Relaxed structures from a DFT study of a Ge vacancy near the interface of SiO2 on Si0.75Ge0.25(110) strained to Si

They can include metastable forms and reference structures, such as a clean host or a free molecule. Learned potentials proposed many of the starting structures, and made any amorphous part.

A periodic cell (Ge23H6O73Si128, charge -2), relaxed in HSE06:
230
Lattice="10.8886 0 0 0 11.5491 0 -0.1192 0.8476 31.2664" pbc="T T T"
Si 1.477 4.093 0.587
Si 1.459 0.323 0.692
Si 7.892 2.172 0.7
Si 2.825 6.04 0.746
Si 7.916 6.083 0.679
Si 1.427 7.9 0.696
Si 2.867 2.202 0.83
Si 2.687 9.882 0.78
Si 8.021 9.941 0.847
Si 6.581 0.225 0.893
Si 6.633 4.14 0.904
Si 6.657 8.039 0.896
Si 9.446 2.21 2.519
Si 10.863 4.126 2.487
Si 9.441 6.023 2.509
Si 10.836 0.304 2.561
Ge 10.854 7.949 2.603
Si 9.484 9.923 2.664
Si 5.299 0.249 2.823
Si 4 2.183 2.843
Si 3.964 6.049 2.805
Si 3.936 9.909 2.767
Ge 5.353 4.131 2.886
Ge 5.34 7.993 2.858
Si 8.103 2.203 4.525
Si 1.23 4.169 4.526
Si 8.149 6.044 4.543
Si 1.16 0.27 4.61
Si 6.738 0.291 4.653
Ge 2.552 2.198 4.699
Si 6.798 4.14 4.744
Si 2.619 6.047 4.724
Si 1.242 7.937 4.65
Si 6.761 7.933 4.749
Ge 2.585 9.904 4.706
Ge 8.125 9.896 4.653
Ge 10.814 4.155 6.527
Si 9.428 6.091 6.518
Si 10.759 0.24 6.582
Si 5.42 0.256 6.597
Ge 4.041 2.212 6.634
Ge 9.387 2.193 6.551
Si 5.406 4.173 6.646
Si 10.804 7.979 6.579
Si 4.049 9.891 6.616
Si 9.428 9.861 6.647
Si 3.977 6.042 6.699
Si 5.368 7.941 6.663
Ge 1.337 0.265 8.487
Si 6.785 0.262 8.506
Si 8.028 2.245 8.54
Si 1.319 4.141 8.475
Ge 8.045 6.06 8.484
Si 1.316 7.962 8.465
Si 2.708 9.853 8.543
Si 2.67 2.236 8.57
Si 6.612 4.158 8.65
Si 8.042 9.83 8.57
Si 6.573 7.933 8.694
Ge 2.718 6.05 8.815
Si 9.493 2.2 10.388
Si 0.014 4.079 10.405
Ge 9.563 6.061 10.394
Si 0.04 8.027 10.42
Si 9.513 9.888 10.412
Ge 5.415 11.814 10.443
Si 10.836 11.817 10.435
Si 4.041 2.207 10.472
Si 4.063 9.861 10.486
Ge 5.153 4.316 10.636
Si 5.166 7.815 10.685
Si 3.347 6.106 11.455
Si 1.609 4.289 12.14
Si 1.592 7.86 12.196
Si 8.159 2.205 12.302
Si 1.361 11.814 12.336
Si 2.682 2.2 12.357
Si 6.787 4.086 12.381
Ge 8.139 6.055 12.366
Si 6.746 8.004 12.431
Si 2.716 9.91 12.39
Ge 8.184 9.891 12.376
Si 6.817 11.841 12.384
Ge 4.119 6.082 13.981
Si 0.207 4.226 14.11
Si 4.109 2.19 14.243
Ge 9.655 2.284 14.153
Si 9.633 6.07 14.221
Si 0.162 7.923 14.166
Si 5.464 4.108 14.296
Si 9.611 9.807 14.29
Si 4.088 9.914 14.342
Ge 0.053 11.784 14.313
Si 5.456 11.832 14.288
Si 5.467 8.009 14.393
Si 1.547 4.129 16.051
Si 2.859 6.039 16.051
Ge 8.168 6.066 16.121
Si 2.841 2.179 16.198
Ge 8.304 2.227 16.173
Si 6.823 4.104 16.19
Ge 1.399 7.951 16.246
Si 8.185 9.883 16.183
Si 6.875 11.826 16.164
Si 2.768 9.927 16.321
Si 1.419 11.857 16.284
Si 6.764 8.024 16.36
Si 0.262 4.205 17.963
Si 9.591 5.945 17.983
Si 4.118 5.983 18.048
Si 4.219 2.186 18.12
Si 9.741 2.341 18.097
Si 5.545 4.118 18.146
Si 10.747 7.977 18.143
Si 9.488 9.979 18.11
Si 5.554 11.793 18.121
Si 0.036 11.829 18.202
Si 5.343 7.946 18.318
Si 4.065 9.994 18.316
H 3.334 2.165 19.325
O 8.731 2.774 19.338
O 8.698 5.516 19.316
O 1.091 4.318 19.409
O 3.161 5.933 19.398
O 6.471 4.122 19.527
O 8.607 10.111 19.517
O 6.496 11.712 19.482
O 0.912 11.613 19.59
O 3.21 10.338 19.713
O 6.09 7.654 19.792
Si 8.047 4.142 19.867
Si 1.984 5.327 20.302
Si 0.375 7.924 20.412
Si 7.487 10.847 20.405
Si 1.836 10.668 20.518
O 1.124 6.558 20.899
O 1.168 9.253 20.908
H 9.958 7.939 21.103
Si 6.138 8.194 21.299
O 6.721 9.7 21.259
O 8.313 4.139 21.445
O 8.112 11.88 21.489
O 2.567 4.523 21.576
O 1.969 11.448 21.932
O 4.67 8.259 22.003
O 6.995 7.221 22.301
O 3.062 2.107 22.543
O 4.965 3.943 22.531
Si 3.364 3.687 22.668
Si 8.731 4.59 22.909
Si 7.715 0.809 22.975
O 6.617 1.984 22.996
O 9.186 6.149 23.022
Si 2.073 0.974 23.127
O 9.959 3.703 23.447
Si 8.102 7.26 23.494
O 0.699 1.672 23.642
Si 6.087 3.391 23.566
Si 4.473 8.355 23.602
O 8.439 8.847 23.682
O 9.032 1.256 23.771
O 7.366 4.358 23.775
O 7.033 11.139 23.754
O 3.247 9.314 23.979
Si 10.2 2.28 24.178
O 2.942 4.063 24.201
O 4.094 6.891 24.204
O 5.845 8.909 24.274
Si 7.251 9.705 24.412
O 2.694 11.799 24.445
H 0.449 9.193 24.732
O 0.829 10.063 24.846
O 5.33 3.267 25.006
Si 2.424 10.29 24.969
O 7.818 6.833 25.056
Si 3.877 3.796 25.504
Si 3.576 6.701 25.73
O 10.088 2.538 25.786
O 1.973 6.956 25.851
O 7.615 9.95 25.966
O 10.261 7.145 26.155
O 3.977 5.228 26.261
Si 8.78 6.472 26.311
O 9.036 4.878 26.361
O 3.228 2.694 26.477
O 2.917 10.052 26.5
H 6.605 12.241 26.479
O 4.334 7.824 26.591
Si 0.785 7.054 26.945
Si 9.45 3.44 26.974
Si 6.775 10.886 27.002
O 5.353 10.2 27.236
Si 4.076 9.252 27.303
O 8.134 2.805 27.684
O 8.097 7.04 27.658
O 1.381 1.328 27.828
Si 2.655 2.31 27.93
O 0.87 5.803 27.932
O 0.989 8.345 27.877
O 10.495 3.609 28.198
O 7.509 10.927 28.434
O 9.883 12.052 28.613
O 2.189 3.67 28.675
O 3.767 1.535 28.812
Si 0.802 4.482 28.834
O 9.688 9.46 28.754
O 3.833 8.863 28.858
Si 7.452 3.371 29.048
O 7.378 4.965 28.951
Si 7.394 6.561 29.032
Si 0.56 12.142 29.008
O 5.926 2.875 29.131
O 5.88 7.136 29.116
Si 0.365 9.205 29.079
O 1.128 10.631 29.142
Si 8.935 10.841 29.136
Si 4.78 2.092 29.945
Si 4.733 7.985 29.894
O 8.268 6.997 30.332
O 0.686 1.337 30.434
O 8.291 2.942 30.371
O 0.565 4.851 30.384
O 0.501 8.521 30.527
O 3.75 6.998 30.715
O 8.801 10.913 30.733
O 5.486 0.929 30.808
O 3.932 3.046 30.93
O 5.487 9.004 30.886
H 3.512 10.758 30.905
H 5.545 5.018 31.047

A periodic cell (Ge23H6O73Si128, charge -1, net moment 1 μB), relaxed in HSE06:
230
Lattice="10.8886 0 0 0 11.5491 0 -0.1192 0.8476 31.2664" pbc="T T T"
Si 1.493 4.057 0.569
Si 1.487 0.281 0.675
Si 7.916 2.123 0.67
Si 2.845 6 0.706
Si 7.941 6.04 0.662
Si 1.452 7.864 0.678
Si 2.886 2.165 0.813
Si 2.716 9.841 0.76
Si 8.042 9.897 0.835
Si 6.602 0.181 0.872
Si 6.661 4.093 0.866
Si 6.684 7.992 0.888
Si 10.866 0.248 2.542
Si 9.476 2.15 2.484
Si -0.008 4.073 2.467
Si 9.471 5.979 2.49
Ge -0.006 7.904 2.593
Si 4 6.001 2.746
Si 3.967 9.858 2.748
Si 9.509 9.872 2.653
Si 5.33 0.197 2.812
Si 4.024 2.13 2.826
Ge 5.38 4.078 2.841
Ge 5.372 7.945 2.851
Si 8.141 2.137 4.485
Si 1.25 4.111 4.498
Si 8.182 5.995 4.522
Si 1.189 0.199 4.59
Si 6.774 0.229 4.642
Si 2.64 5.987 4.638
Si 1.273 7.884 4.642
Ge 2.57 2.138 4.678
Si 6.846 4.076 4.677
Si 6.793 7.882 4.741
Ge 2.62 9.846 4.688
Ge 8.167 9.831 4.65
Ge 9.444 2.117 6.498
Ge 10.842 4.104 6.505
Si 9.465 6.047 6.498
Si 5.446 0.202 6.581
Ge 4.065 2.158 6.603
Si 5.456 4.102 6.557
Si 4.019 5.965 6.564
Si -0.01 7.9 6.611
Si 5.379 7.88 6.639
Si 4.072 9.839 6.608
Si 10.782 11.701 6.557
Si 9.453 9.77 6.665
Si 1.372 4.109 8.44
Si 2.673 2.173 8.529
Si 8.11 2.155 8.484
Si 6.72 4.047 8.516
Ge 8.065 6.012 8.454
Si 1.424 7.855 8.51
Si 2.721 9.805 8.536
Ge 1.334 11.758 8.473
Si 6.801 11.754 8.498
Si 8.022 9.746 8.581
Ge 2.922 5.913 8.718
Si 6.521 7.828 8.711
Si 4.047 2.205 10.417
Si 9.522 2.221 10.377
Si 0.053 4.119 10.372
Ge 5.204 4.303 10.355
Ge 9.556 6.067 10.386
Si 0.057 8.013 10.415
Si 9.513 9.873 10.405
Ge 5.412 11.784 10.432
Si 10.834 11.817 10.425
Si 4.021 9.83 10.506
Si 5.054 7.729 10.763
Si 3.091 6.372 12.054
Si 1.591 4.354 12.169
Si 1.345 0.362 12.331
Si 2.717 2.28 12.33
Si 8.118 2.263 12.255
Si 6.71 4.151 12.279
Si 1.422 8.054 12.346
Ge 8.123 6.073 12.356
Ge 8.15 9.903 12.359
Si 2.7 10.012 12.423
Si 6.805 11.872 12.37
Si 6.705 8.001 12.452
Ge 9.601 2.352 14.133
Si 0.17 4.286 14.133
Si 4.089 2.234 14.244
Si 9.58 6.116 14.242
Ge 4.135 6.154 14.23
Si 5.449 4.142 14.254
Si 0.044 8.014 14.281
Si 9.532 9.895 14.316
Ge 0.016 11.854 14.303
Si 5.454 11.888 14.291
Si 5.472 8.097 14.439
Si 4.068 9.984 14.372
Si 1.502 4.162 16.074
Ge 8.132 6.111 16.146
Si 2.815 2.224 16.2
Ge 8.283 2.293 16.179
Si 6.783 4.157 16.178
Si 2.771 6.093 16.185
Si 8.143 9.966 16.218
Si 6.837 11.902 16.191
Ge 1.345 8.025 16.312
Si 2.737 9.988 16.345
Si 1.377 11.912 16.285
Si 6.755 8.085 16.401
Si 0.237 4.248 17.997
Si 9.56 5.984 18.007
Si 4.172 2.234 18.136
Si 9.716 2.388 18.118
Si 5.501 4.16 18.145
Si 4.088 6.032 18.125
Si 9.456 10.031 18.135
Si 5.517 11.851 18.149
Si 10.697 8.024 18.193
Si 0.011 11.873 18.219
Si 5.323 7.997 18.345
Si 4.04 10.04 18.339
H 3.269 2.228 19.325
O 8.691 2.805 19.344
O 8.665 5.548 19.329
O 1.098 4.378 19.416
O 6.441 4.155 19.509
O 3.179 5.981 19.5
O 8.57 10.159 19.529
O 6.467 11.767 19.498
O 0.898 11.65 19.594
O 3.181 10.362 19.732
O 6.092 7.701 19.796
Si 8.01 4.174 19.881
Si 1.971 5.364 20.359
Si 7.453 10.895 20.424
Si 0.337 7.957 20.46
Si 1.809 10.703 20.536
O 1.092 6.592 20.931
O 1.127 9.294 20.935
H 9.924 7.975 21.157
Si 6.134 8.227 21.314
O 6.684 9.746 21.264
O 8.271 4.167 21.453
O 8.098 11.917 21.499
O 2.525 4.536 21.624
O 1.941 11.474 21.948
O 4.666 8.265 22.009
O 7.014 7.257 22.289
O 4.954 3.969 22.545
O 3.071 2.12 22.559
Si 3.356 3.705 22.701
Si 8.715 4.613 22.916
Si 7.707 0.833 22.993
O 6.618 2.014 23.003
O 9.187 6.167 23.013
Si 2.075 0.998 23.146
O 9.941 3.711 23.429
Si 8.116 7.289 23.494
O 0.696 1.693 23.637
Si 6.08 3.415 23.579
Si 4.48 8.363 23.613
O 8.451 8.879 23.674
O 9.037 1.259 23.777
O 7.355 4.389 23.786
O 7.026 11.158 23.762
O 3.267 9.341 23.979
Si 10.197 2.298 24.175
O 2.939 4.069 24.232
O 4.107 6.898 24.207
H 0.429 9.633 24.173
O 5.862 8.914 24.268
Si 7.258 9.722 24.419
O 2.672 11.796 24.453
O 5.331 3.269 25.016
O 7.828 6.858 25.048
O 0.856 9.905 24.984
Si 2.429 10.282 24.992
Si 3.886 3.803 25.53
Si 3.59 6.702 25.735
O 10.104 2.55 25.778
O 1.989 6.928 25.843
O 7.627 9.963 25.969
O 10.268 7.118 26.156
O 9.011 4.867 26.337
O 4.01 5.236 26.275
Si 8.786 6.467 26.301
O 3.239 2.694 26.493
O 2.924 10.077 26.52
H 6.636 12.255 26.512
O 4.338 7.842 26.584
Si 0.798 7.051 26.926
Si 9.45 3.444 26.962
Si 6.789 10.89 27.016
O 5.359 10.214 27.228
Si 4.085 9.264 27.308
O 8.099 7.024 27.649
O 8.143 2.783 27.662
O 1.382 1.316 27.824
Si 2.656 2.297 27.938
O 0.892 5.802 27.927
O 1.018 8.331 27.87
O 10.491 3.619 28.187
O 7.515 10.896 28.453
O 9.89 12.027 28.609
O 2.187 3.652 28.688
O 9.704 9.431 28.743
O 3.764 1.511 28.816
Si 0.806 4.482 28.823
O 7.391 4.936 28.946
O 3.857 8.865 28.861
Si 7.464 3.341 29.029
Si 7.407 6.533 29.019
Si 0.566 12.119 29
O 5.94 2.838 29.117
O 5.896 7.112 29.105
Si 0.382 9.183 29.068
O 1.14 10.612 29.141
Si 8.952 10.809 29.134
Si 4.795 2.059 29.934
Si 4.745 7.957 29.877
O 8.31 2.897 30.345
O 8.287 6.966 30.319
O 0.694 1.308 30.432
O 0.564 4.833 30.38
O 0.513 8.499 30.52
O 3.75 6.954 30.666
O 8.835 10.874 30.734
O 5.497 0.891 30.797
O 3.962 3.019 30.929
O 5.491 8.952 30.902
H 3.548 10.714 30.893
H 5.578 4.982 31.006

A periodic cell (Ge47H12O146Si256, charge +1, net moment 1 μB), relaxed in HSE06:
461
Lattice="10.8886 11.5491 0 -10.8886 11.5491 0 -0.1192 0.8476 31.2664" pbc="T T T"
Si 1.516 4.094 0.565
Si -2.924 6.085 0.642
Si 1.497 11.875 0.648
Si 1.507 15.646 0.555
Si -2.933 17.637 0.648
Si 2.859 6.04 0.729
Si 1.471 7.906 0.676
Si -8.162 9.881 0.732
Si 2.728 9.887 0.74
Si -9.391 11.871 0.654
Si -2.959 13.719 0.661
Si 7.936 13.721 0.661
Si 2.86 17.591 0.683
Si 1.463 19.452 0.666
Si -2.828 9.944 0.814
Si 8.057 9.943 0.819
Si -7.985 13.75 0.798
Si 2.9 13.757 0.796
Si -4.182 8.039 0.852
Si 6.698 8.041 0.863
Si -4.268 11.775 0.862
Si 6.626 11.778 0.875
Si -4.21 15.691 0.863
Si 6.685 15.691 0.856
Si -0.004 0.303 2.527
Si -1.389 2.208 2.479
Si 0.022 4.127 2.473
Si -1.394 6.025 2.475
Si -0.004 11.858 2.525
Si -1.399 13.758 2.482
Si 0.011 15.676 2.464
Si -1.403 17.577 2.48
Ge 0.013 7.952 2.588
Si -1.352 9.928 2.627
Ge 0.008 19.503 2.581
Si -1.358 21.475 2.631
Si -6.901 9.905 2.716
Si 3.985 9.911 2.726
Si 4.024 17.597 2.719
Si 4.016 6.047 2.784
Ge -5.497 7.995 2.807
Ge 5.382 7.995 2.822
Si -5.542 11.796 2.798
Si 5.345 11.802 2.805
Si -6.838 13.729 2.809
Si 4.048 13.734 2.806
Ge -5.488 15.678 2.842
Ge 5.404 15.678 2.829
Si 1.288 4.164 4.51
Si -2.685 6.045 4.502
Si -2.738 13.749 4.486
Si 8.164 13.748 4.48
Si 1.276 15.714 4.495
Si -2.694 17.596 4.511
Si 1.299 7.941 4.631
Ge -2.699 9.903 4.613
Ge 8.176 9.901 4.617
Si -9.662 11.814 4.559
Si -4.101 11.838 4.628
Si 1.224 11.825 4.559
Si 6.788 11.843 4.631
Si 2.662 17.599 4.608
Si 1.292 19.493 4.62
Si 2.666 6.046 4.699
Si -4.061 7.944 4.681
Si 6.813 7.941 4.698
Ge -8.249 9.902 4.653
Ge 2.634 9.907 4.662
Ge -8.281 13.744 4.661
Ge 2.603 13.753 4.655
Si -4.038 15.688 4.69
Si 6.861 15.681 4.674
Si -0.049 0.235 6.525
Ge -1.417 2.171 6.492
Ge -0.012 4.157 6.513
Si -1.391 6.087 6.471
Si -0.051 11.799 6.526
Ge -1.441 13.728 6.502
Ge -0.027 15.702 6.502
Si -1.398 17.64 6.476
Si 4.08 17.592 6.502
Si 4.069 6.042 6.645
Si -5.455 7.971 6.573
Si -0.021 7.97 6.565
Si 5.423 7.966 6.606
Si -6.803 9.898 6.571
Si -1.368 9.883 6.594
Si 4.085 9.899 6.577
Si -5.423 11.8 6.569
Si 5.457 11.807 6.567
Ge -6.809 13.752 6.603
Ge 4.075 13.756 6.593
Si -5.43 15.698 6.588
Si 5.467 15.695 6.559
Si -0.032 19.529 6.559
Si -1.394 21.428 6.6
Ge -2.777 6.06 8.416
Ge -2.769 17.613 8.439
Si 1.338 4.106 8.51
Si -4.146 8.005 8.528
Si 1.358 7.994 8.487
Si -8.148 9.873 8.502
Si -2.734 9.882 8.504
Si 2.745 9.876 8.511
Si 8.124 9.883 8.521
Ge -9.538 11.816 8.47
Si -4.089 11.809 8.501
Ge 1.353 11.817 8.47
Si 6.792 11.812 8.49
Si -2.787 13.75 8.496
Si 8.122 13.736 8.467
Si -8.183 13.769 8.54
Si 2.704 13.773 8.534
Si 6.768 15.645 8.494
Si -4.146 15.677 8.527
Si 1.337 15.658 8.48
Ge 2.718 17.602 8.47
Si 1.34 19.548 8.475
Si 6.716 7.983 8.563
Ge 2.72 6.044 8.712
Si -1.408 2.175 10.39
Si -0.018 4.069 10.413
Ge -1.362 6.035 10.394
Si 0.021 7.975 10.406
Si -1.369 9.899 10.435
Si -10.918 11.822 10.429
Ge -5.483 11.807 10.443
Si -0.024 11.81 10.432
Ge 5.416 11.823 10.446
Si -1.389 13.732 10.389
Si -0.003 15.63 10.407
Ge -1.333 17.611 10.4
Si 4.075 17.636 10.426
Si 0.027 19.571 10.428
Si -1.362 21.452 10.405
Si -5.463 7.986 10.478
Si -6.857 9.859 10.469
Si 4.056 9.866 10.464
Si -6.879 13.745 10.472
Si 4.011 13.75 10.465
Ge -5.504 15.686 10.524
Ge 5.413 15.674 10.458
Si 5.412 7.967 10.555
Si 4.012 6.094 10.849
Si 1.334 4.125 12.318
Si -9.546 11.806 12.348
Si -2.728 13.72 12.313
Si 8.135 13.748 12.311
Si 1.323 15.643 12.347
Ge 2.678 17.613 12.349
Ge -2.762 6.055 12.378
Si -4.153 7.99 12.434
Si 6.798 8.03 12.439
Si 1.223 8.174 12.402
Si -8.18 9.903 12.412
Ge -2.734 9.894 12.386
Si 2.762 9.908 12.422
Ge 8.203 9.929 12.383
Si -4.112 11.837 12.395
Si 1.331 11.801 12.36
Si 6.786 11.841 12.399
Si -8.219 13.748 12.384
Si 2.687 13.728 12.393
Si -4.062 15.625 12.401
Si 6.779 15.642 12.407
Ge -2.739 17.608 12.383
Si 1.312 19.572 12.401
Ge 4.046 6.113 13.873
Ge -1.349 2.223 14.222
Ge -1.356 13.77 14.247
Si -5.496 15.648 14.233
Si 0.039 4.167 14.27
Si -1.365 6.048 14.294
Si 5.429 8.029 14.337
Si -5.469 11.826 14.309
Si 5.431 11.841 14.314
Si -6.83 13.726 14.272
Si 4.06 13.725 14.298
Si 5.424 15.626 14.32
Si 0.021 15.706 14.291
Si -1.342 17.62 14.302
Ge 4.1 17.618 14.327
Si -0.013 19.535 14.349
Ge 0.031 23.337 14.341
Si -5.464 8.039 14.391
Si -0.023 7.951 14.365
Si -6.857 9.924 14.378
Si -1.396 9.875 14.353
Si 4.061 9.931 14.396
Ge 0.028 11.783 14.356
Si -1.387 21.42 14.377
Si 2.768 6.05 15.991
Si 1.492 4.116 16.113
Si 1.465 15.652 16.148
Ge -2.814 6.061 16.185
Si 8.061 9.9 16.235
Si -4.123 11.824 16.227
Si 6.765 11.832 16.237
Si -8.093 13.724 16.233
Ge 8.213 13.749 16.242
Ge -2.714 13.763 16.236
Si 6.746 15.638 16.246
Si -4.178 15.678 16.185
Ge -2.805 17.612 16.181
Ge 1.34 7.966 16.335
Si -2.799 9.899 16.25
Si -9.516 11.857 16.32
Si 1.368 11.859 16.336
Si 2.79 13.727 16.257
Si 2.734 17.587 16.266
Si -4.202 8.022 16.386
Si 6.669 8.002 16.364
Si -8.168 9.929 16.366
Si 2.717 9.934 16.359
Ge 1.314 19.527 16.36
Si 0.206 4.201 18.03
Si -1.355 5.94 18.024
Si 4.035 5.995 18.02
Si -1.367 17.498 18.043
Si -1.201 2.33 18.137
Si 0.187 15.751 18.058
Si -1.488 21.521 18.145
Si -0.203 7.97 18.218
Si -1.459 9.972 18.155
Si -5.415 11.792 18.193
Si -0.039 11.832 18.247
Si 5.46 11.802 18.195
Si -6.748 13.732 18.174
Si 4.131 13.736 18.202
Si -1.245 13.899 18.157
Si -5.445 15.671 18.158
Si 5.466 15.658 18.22
Si 4.046 17.53 18.201
Si -0.228 19.532 18.238
Si -0.03 23.36 18.229
Si 5.262 7.948 18.345
Si -5.605 7.946 18.37
Si -6.881 9.983 18.371
Si 3.996 9.989 18.366
O -2.257 5.506 19.335
O 2.995 5.95 19.29
H -7.668 13.732 19.349
H 3.21 13.726 19.375
O -2.27 14.328 19.373
O 8.673 14.314 19.357
O -2.269 17.071 19.356
O 0.992 4.306 19.489
O -2.337 10.103 19.545
O 8.537 10.126 19.541
O -4.424 11.724 19.504
O 6.439 11.731 19.513
O -4.503 15.707 19.511
O 1.042 15.886 19.473
O -10.045 11.573 19.599
O 0.845 11.618 19.617
O 6.424 15.653 19.564
O 3.117 17.501 19.553
O -7.758 10.304 19.738
O 3.115 10.31 19.729
O -4.796 7.675 19.795
O 6.036 7.654 19.787
Si -2.889 4.13 19.915
Si -2.939 15.705 19.913
Si 1.929 5.332 20.33
Si -3.443 10.857 20.448
Si 7.426 10.863 20.448
Si 1.914 16.877 20.42
Si 0.315 7.921 20.496
Si 0.288 19.476 20.519
Si -9.117 10.658 20.562
Si 1.764 10.676 20.565
O 1.091 6.565 20.948
O 1.076 9.272 20.957
O 1.023 18.1 20.979
O 1.1 20.8 20.971
H -1.003 7.917 21.153
H -1.026 19.514 21.186
Si -4.766 8.192 21.324
Si 6.092 8.187 21.312
O -4.223 9.714 21.278
O 6.647 9.704 21.259
O -2.587 4.127 21.472
O 2.62 4.555 21.55
O -2.792 11.889 21.502
O 8.073 11.893 21.506
O -2.686 15.701 21.48
O 2.491 16.054 21.668
O -8.946 11.474 21.932
O 1.949 11.471 21.945
O -6.24 8.228 22.003
O 4.62 8.236 21.997
O -3.883 7.22 22.287
O -3.915 18.771 22.287
O -7.839 13.678 22.518
O -5.909 15.495 22.541
O 3.088 13.649 22.579
O 4.945 15.521 22.562
Si 3.352 15.234 22.733
Si -7.51 15.25 22.671
Si -2.159 4.598 22.935
Si -2.191 16.146 22.933
O -1.695 6.156 23.006
Si -3.172 12.363 23.002
Si 7.696 12.381 23.001
O -4.262 13.542 23.012
O 6.611 13.566 23.004
O -1.729 17.703 23.006
Si -8.816 12.546 23.132
Si 2.077 12.532 23.158
O -0.95 15.248 23.409
O -0.931 3.711 23.46
Si -2.776 7.268 23.488
Si -2.803 18.824 23.486
O 0.699 1.687 23.637
Si -6.426 8.349 23.608
Si 4.44 8.352 23.604
O 0.708 13.25 23.637
Si -4.802 14.939 23.595
Si 6.08 14.968 23.589
O -2.45 8.857 23.662
O -2.482 20.415 23.653
O -3.528 4.387 23.79
O -3.859 11.142 23.767
O 7.008 11.16 23.766
O -1.841 12.797 23.776
O 9.029 12.816 23.773
O -3.529 15.911 23.832
O -7.643 9.321 23.972
O 3.208 9.302 23.978
Si -0.686 2.284 24.184
O 2.943 4.074 24.196
O 4.098 6.884 24.208
O -5.039 8.901 24.25
O 5.819 8.923 24.244
Si -0.685 13.841 24.168
O 4.096 18.434 24.211
O 2.937 15.603 24.261
Si -3.639 9.7 24.412
Si 7.223 9.716 24.406
O -8.179 11.811 24.43
O 2.679 11.785 24.464
H 0.413 20.79 24.842
O 0.826 21.652 24.817
H 0.385 9.213 24.864
O 0.8 10.075 24.863
O -3.046 6.842 25.048
Si -8.467 10.304 24.958
Si 2.397 10.276 24.984
O -5.574 14.798 25.019
O 5.343 14.833 25.033
O -3.06 18.407 25.051
Si -7.019 15.349 25.509
Si 3.898 15.358 25.551
Si 3.596 6.699 25.74
Si 3.596 18.259 25.745
O -0.777 2.533 25.79
O -0.781 14.11 25.77
O 1.996 6.96 25.861
O 1.994 18.511 25.861
O -3.273 9.93 25.966
O 7.59 9.94 25.961
O -0.598 7.156 26.144
O -0.605 18.714 26.148
O -1.817 4.883 26.345
O 3.988 5.225 26.27
Si -2.076 6.476 26.294
O -1.829 16.447 26.346
O 4.001 16.794 26.295
Si -2.087 18.04 26.296
O 2.901 10.026 26.508
O -7.986 10.058 26.491
H -4.203 12.259 26.477
H 6.62 12.251 26.484
O 3.268 14.247 26.521
O -7.681 14.251 26.475
O 4.364 7.826 26.591
O -6.53 7.853 26.579
Si 0.806 7.048 26.947
Si 0.803 18.603 26.946
Si -1.418 3.444 26.965
Si -4.095 10.895 26.99
Si 6.768 10.89 26.999
Si -1.422 15.007 26.955
O 5.335 10.228 27.241
O -5.548 10.263 27.194
Si -6.801 9.285 27.279
Si 4.08 9.251 27.301
O -2.757 7.038 27.642
O -2.768 18.601 27.646
O -2.741 14.365 27.654
O 8.145 14.359 27.656
O -9.496 12.868 27.825
O 1.396 12.87 27.822
O 0.882 5.791 27.928
O 1.012 8.33 27.894
Si -8.229 13.856 27.93
O 0.883 17.349 27.931
O 1.012 19.889 27.887
Si 2.666 13.852 27.953
O -0.39 3.603 28.207
O -0.389 15.158 28.192
O -3.378 10.896 28.436
O 7.509 10.914 28.432
O -0.996 12.04 28.58
O 9.889 12.049 28.592
O 2.194 3.655 28.701
O 2.19 15.205 28.709
O -1.191 21.001 28.738
Si 0.809 4.476 28.833
O -7.02 8.896 28.84
O -1.186 9.443 28.751
O -7.107 13.085 28.808
Si 0.806 16.029 28.828
O 3.845 8.853 28.859
O 3.763 13.07 28.85
O -3.495 4.964 28.954
Si -3.462 6.56 29.006
Si -10.326 12.138 28.994
Si 0.564 12.133 28.988
Si -3.408 14.923 29.021
Si 7.471 14.917 29.019
O -3.476 16.518 28.96
Si -3.461 18.115 29.015
O -4.969 7.149 29.095
Si 0.378 9.197 29.08
Si -1.939 10.829 29.111
Si 8.945 10.835 29.11
O -4.932 14.423 29.119
O 5.95 14.409 29.115
O -4.974 18.685 29.117
Si 0.371 20.752 29.073
O 1.135 10.627 29.155
O 1.13 22.179 29.16
Si -6.124 7.998 29.851
Si 4.763 7.985 29.878
Si -6.079 13.64 29.922
Si 4.809 13.638 29.938
O -2.577 6.996 30.306
O -2.563 14.483 30.345
O 8.321 14.48 30.341
O -2.579 18.556 30.315
O 0.577 4.855 30.389
O -10.203 12.887 30.425
O 0.683 12.882 30.42
O 0.561 16.401 30.384
O 0.513 8.521 30.539
O 0.498 20.071 30.531
O 3.798 6.993 30.723
O -2.045 10.925 30.714
O 8.834 10.914 30.714
O 3.774 18.548 30.658
O -5.377 12.476 30.797
O 5.513 12.478 30.814
O -5.377 8.999 30.874
O 5.514 9.01 30.875
H -7.329 10.753 30.867
H 3.565 10.755 30.878
O -6.907 14.601 30.924
O 3.992 14.614 30.935
H -5.313 16.571 31.023
H 5.585 16.579 31.012
